DFT results

PBEsol gives Ruddlesden-Popper-type Sr2TiO4 ((001) film clamped to the lattice of SrRuO3, space group I4/mmm, the ideal Ruddlesden-Popper cell's axes a ≤ b) (remark: the same calculation in r2SCAN+rVV10 missed its lab check; r2SCAN+rVV10 missed a lab check of how strain shifts anatase's soft mode) a frequency of the soft mode polarized along a of 98 cm-1, a polar soft-mode frequency ωSM along b of 98 cm-1, a soft TO mode frequency for E ∥ c of 212 cm-1, a Δε_soft/ε_ion along a of 0.91, a b-axis soft-mode contribution normalized to the b-axis ionic dielectric constant of 0.91 and a relative contribution of the soft mode to the lattice dielectric constant along c of 0.32.
PBEsol gives a rutile TiO2 supercell (8 formula units) with 3 Ce substituting for Ti (one quasi-random cell, stress-free, space group C2, the ideal rutile cell's axes a ≤ b) (remark: the same calculation in r2SCAN+rVV10 missed its lab check; the cell is polar, so this may be a frozen ferroelectric's response; undoped rutile TiO2 comes out much too soft) a frequency of the soft mode polarized along a of 50 cm-1, a polar soft-mode frequency ωSM along b of 50 cm-1, a soft TO mode frequency for E ∥ c of 104 cm-1, a Δε_soft/ε_ion along a of 0.11, a b-axis soft-mode contribution normalized to the b-axis ionic dielectric constant of 0.11 and a relative contribution of the soft mode to the lattice dielectric constant along c of 0.27.
r²SCAN+rVV10 predicts that anatase TiO2:Sn (1 Sn_Ti per 8 f.u.) ((101) film at -2% biaxial strain, space group Cm, the ideal anatase cell's axes) (remark: this method missed its lab check; r2SCAN+rVV10 missed a lab check of how strain shifts anatase's soft mode) has a frequency of the soft mode polarized along a of 116 cm-1, a polar soft-mode frequency ωSM along b of 156 cm-1, a soft TO mode frequency for E ∥ c of 316 cm-1, a Δε_soft/ε_ion along a of 0.11, a b-axis soft-mode contribution normalized to the b-axis ionic dielectric constant of 0.11 and a relative contribution of the soft mode to the lattice dielectric constant along c of 0.31.
r²SCAN+rVV10 gives perovskite-structured SrHfO3 ((001) film at -1% biaxial strain, space group P21/m, pseudocubic axes a ≤ b) (remark: this method missed its lab check; r2SCAN+rVV10 missed a lab check of how strain shifts anatase's soft mode) a frequency of the soft mode polarized along a of 138 cm-1, a polar soft-mode frequency ωSM along b of 137 cm-1, a soft TO mode frequency for E ∥ c of 200 cm-1, a Δε_soft/ε_ion along a of 0.16, a b-axis soft-mode contribution normalized to the b-axis ionic dielectric constant of 0.21 and a relative contribution of the soft mode to the lattice dielectric constant along c of 0.34.
r²SCAN+rVV10 gives rutile-type TiO2 with 1 substitutional Ca on the Ti sublattice and 2 interstitial H per 8-formula-unit cell (lowest arrangement found, stress-free, space group Cm, the ideal rutile cell's axes a ≤ b) (remark: this method missed its lab check; undoped rutile TiO2 comes out much too soft) a frequency of the soft mode polarized along a of 182 cm-1, a polar soft-mode frequency ωSM along b of 155 cm-1, a soft TO mode frequency for E ∥ c of 108 cm-1, a Δε_soft/ε_ion along a of 0.41, a b-axis soft-mode contribution normalized to the b-axis ionic dielectric constant of 0.12 and a relative contribution of the soft mode to the lattice dielectric constant along c of 0.15.
LDA gives SrTiO3 in the perovskite structure with 1 H_i and 1 Ti-site Ga per 8 f.u. (lowest arrangement found, stress-free, space group Pm, pseudocubic axes a ≤ b ≤ c) (remark: the same calculation in r2SCAN+rVV10 missed its lab check; functionals disagree on whether it's polar; the cell is polar, so this may be a frozen ferroelectric's response; omits the quantum motion that keeps real SrTiO3 non-polar) a frequency of the soft mode polarized along a of 121 cm-1, a polar soft-mode frequency ωSM along b of 109 cm-1, a soft TO mode frequency for E ∥ c of 66 cm-1, a Δε_soft/ε_ion along a of 0.23, a b-axis soft-mode contribution normalized to the b-axis ionic dielectric constant of 0.44 and a relative contribution of the soft mode to the lattice dielectric constant along c of 0.49.
PBEsol predicts that rutile TiO2 with 2 La for Ti and 1 O vacancy in 8 formula units (lowest arrangement found, (110) film at 0% biaxial strain, space group P1, the ideal rutile cell's axes a ≤ b) (remark: the same calculation in r2SCAN+rVV10 missed its lab check; the rutile cell is partly reconstructed; for one orientation of the dopants; r2SCAN+rVV10 missed a lab check of how strain shifts anatase's soft mode; undoped rutile TiO2 comes out much too soft) has a frequency of the soft mode polarized along a of 180 cm-1, a polar soft-mode frequency ωSM along b of 226 cm-1, a soft TO mode frequency for E ∥ c of 119 cm-1, a Δε_soft/ε_ion along a of 0.12, a b-axis soft-mode contribution normalized to the b-axis ionic dielectric constant of 0.12 and a relative contribution of the soft mode to the lattice dielectric constant along c of 0.11.
PBEsol gives perovskite SrTiO3 ((111) film at +0.5% biaxial strain, space group Cc, pseudocubic axes a ≤ b ≤ c) (remark: the same calculation in r2SCAN+rVV10 missed its lab check; functionals disagree on how polar it is; the cell is polar, so this may be a frozen ferroelectric's response; its symmetry isn't settled; r2SCAN+rVV10 missed a lab check of how strain shifts anatase's soft mode; omits the quantum motion that keeps real SrTiO3 non-polar) a frequency of the soft mode polarized along a of 106 cm-1, a polar soft-mode frequency ωSM along b of 25 cm-1, a soft TO mode frequency for E ∥ c of 25 cm-1, a Δε_soft/ε_ion along a of 0.18, a b-axis soft-mode contribution normalized to the b-axis ionic dielectric constant of 0.43 and a relative contribution of the soft mode to the lattice dielectric constant along c of 0.43.
LDA gives rutile-structured TiO2 with Ti-site co-substitution of 1 Lu and 1 Ta per 8-f.u. supercell (lowest arrangement found, stress-free, space group Cm, the ideal rutile cell's axes a ≤ b) (remark: the same calculation in r2SCAN+rVV10 missed its lab check; the cell is polar, so this may be a frozen ferroelectric's response; undoped rutile TiO2 comes out much too soft) a frequency of the soft mode polarized along a of 42 cm-1, a polar soft-mode frequency ωSM along b of 42 cm-1, a soft TO mode frequency for E ∥ c of 89 cm-1, a Δε_soft/ε_ion along a of 0.16, a b-axis soft-mode contribution normalized to the b-axis ionic dielectric constant of 0.16 and a relative contribution of the soft mode to the lattice dielectric constant along c of 0.33.
r²SCAN+rVV10 predicts that perovskite SrHfO3 (1 V_Sr + 2 H_i, 8-f.u. supercell) (lowest arrangement found, stress-free, space group Pm, pseudocubic axes a ≤ b ≤ c) (remark: this method missed its lab check) has a frequency of the soft mode polarized along a of 85 cm-1, a polar soft-mode frequency ωSM along b of 182 cm-1, a soft TO mode frequency for E ∥ c of 221 cm-1, a Δε_soft/ε_ion along a of 0.12, a b-axis soft-mode contribution normalized to the b-axis ionic dielectric constant of 0.16 and a relative contribution of the soft mode to the lattice dielectric constant along c of 0.15.
PBEsol predicts that SrTiO3 perovskite with 1 Ti on Sr sites and 1 strontium vacancy per 8 f.u. (lowest arrangement found, stress-free, space group P1, pseudocubic axes a ≤ b ≤ c) (remark: the same calculation in r2SCAN+rVV10 missed its lab check; functionals give different space groups; the cell is polar, so this may be a frozen ferroelectric's response; omits the quantum motion that keeps real SrTiO3 non-polar) has a frequency of the soft mode polarized along a of 77 cm-1, a polar soft-mode frequency ωSM along b of 178 cm-1, a soft TO mode frequency for E ∥ c of 155 cm-1, a Δε_soft/ε_ion along a of 0.48, a b-axis soft-mode contribution normalized to the b-axis ionic dielectric constant of 0.10 and a relative contribution of the soft mode to the lattice dielectric constant along c of 0.10.
r²SCAN+rVV10 predicts that Gd-doped rutile TiO2 with 2 Gd replacing Ti and 1 O vacancy per 12 formula units (lowest arrangement found, stress-free, space group P1, the ideal rutile cell's axes a ≤ b) (remark: this method missed its lab check; the rutile cell is partly reconstructed; the rutile cell can't hold a distortion that may lower it; the cell is polar, so this may be a frozen ferroelectric's response; undoped rutile TiO2 comes out much too soft) has a frequency of the soft mode polarized along a of 248 cm-1, a polar soft-mode frequency ωSM along b of 49 cm-1, a soft TO mode frequency for E ∥ c of 49 cm-1, a Δε_soft/ε_ion along a of 0.11, a b-axis soft-mode contribution normalized to the b-axis ionic dielectric constant of 0.17 and a relative contribution of the soft mode to the lattice dielectric constant along c of 0.15.
PBEsol gives the rutile phase of TiO2 ((100) film strained 50% of the way to the lattice of IrO2, space group Pnn2, the ideal rutile cell's axes) (remark: the same calculation in r2SCAN+rVV10 missed its lab check; functionals give different space groups; the cell is polar, so this may be a frozen ferroelectric's response; r2SCAN+rVV10 missed a lab check of how strain shifts anatase's soft mode; undoped rutile TiO2 comes out much too soft) a frequency of the soft mode polarized along a of 154 cm-1, a polar soft-mode frequency ωSM along b of 157 cm-1, a soft TO mode frequency for E ∥ c of 198 cm-1, a Δε_soft/ε_ion along a of 0.95, a b-axis soft-mode contribution normalized to the b-axis ionic dielectric constant of 0.95 and a relative contribution of the soft mode to the lattice dielectric constant along c of 0.98.
LDA gives perovskite-structured SrSnO3 ((001) film at -2% biaxial strain, space group P21/m, pseudocubic axes a ≤ b) (remark: the same calculation in r2SCAN+rVV10 missed its lab check; r2SCAN+rVV10 missed a lab check of how strain shifts anatase's soft mode) a frequency of the soft mode polarized along a of 160 cm-1, a polar soft-mode frequency ωSM along b of 154 cm-1, a soft TO mode frequency for E ∥ c of 211 cm-1, a Δε_soft/ε_ion along a of 0.20, a b-axis soft-mode contribution normalized to the b-axis ionic dielectric constant of 0.28 and a relative contribution of the soft mode to the lattice dielectric constant along c of 0.12.
r²SCAN+rVV10 gives TiO2 (structure type: anatase) ((101) film at +3% biaxial strain, space group C2/m, the ideal anatase cell's axes) (remark: this method missed its lab check; r2SCAN+rVV10 missed a lab check of how strain shifts anatase's soft mode) a frequency of the soft mode polarized along a of 279 cm-1, a polar soft-mode frequency ωSM along b of 151 cm-1, a soft TO mode frequency for E ∥ c of 322 cm-1, a Δε_soft/ε_ion along a of 0.75, a b-axis soft-mode contribution normalized to the b-axis ionic dielectric constant of 0.97 and a relative contribution of the soft mode to the lattice dielectric constant along c of 0.96.
r²SCAN+rVV10 gives perovskite-structured LaAlO3 ((111) film at +2% biaxial strain, space group R-3c, pseudocubic axes a ≤ b ≤ c) (remark: this method missed its lab check; r2SCAN+rVV10 missed a lab check of how strain shifts anatase's soft mode) a frequency of the soft mode polarized along a of 169 cm-1, a polar soft-mode frequency ωSM along b of 169 cm-1, a soft TO mode frequency for E ∥ c of 169 cm-1, a Δε_soft/ε_ion along a of 0.12, a b-axis soft-mode contribution normalized to the b-axis ionic dielectric constant of 0.12 and a relative contribution of the soft mode to the lattice dielectric constant along c of 0.54.